Simulation summary

Within RPBE on r²SCAN geometries, Zn diffusion via vacancies in Ti2N (dititanium nitride) (P4_2/mnm) (occupying the Ti lattice site, associated with a missing Ti atom) (remark: the same calculation in r2SCAN missed its lab check) is found to have a Q at fixed vacancy concentration of 1.82 eV.